Simulation summary

compound; case; theory; remark; O 1s XPS binding energy shift (initial-state approximation) referenced to the mean of all O sites in the defect-free film [eV]; initial-state O 1s core-level shift (CLS) from the same atom's binding energy in the pristine structure [eV]
amorphous InGaZnO₄ quenched at 3 K/ps; "O atom (bonded to 3 In; 2.97 Å from the defect) at an O vacancy holding one H (charge +1; as H on metal; the missing O was bonded to 3 In and 1 Zn; nearest metals Zn at 2.0 Å, In at 2.0 Å, In at 2.7 Å, In at 3.1 Å and Ga at 3.3 Å)"; r2SCAN; "not checked against measurements; a learned potential made the glass; without the cell's charged background, about 0.2 eV higher per unit of positive charge; with the core hole its sign may differ"; -0.60; -0.09